Computed values

We ran Boltzmann equation in r2SCAN+U on Rb$_2$CuOsO$_6$ (I4/mmm) (temperature: 300) and found that its mean relative phonon linewidth at 300 K (r2SCAN+U) is 3.1 % and its wave-like tunneling fraction of the lattice thermal conductivity at 300 K from the Boltzmann transport equation with r2SCAN+U is 6.12 %.

We ran r2SCAN+rVV10 on the (120) surface plane of ordered Mg$_{0.2}$Zn$_{0.8}$S (I-4) and found that its ionization energy is 6.4 eV.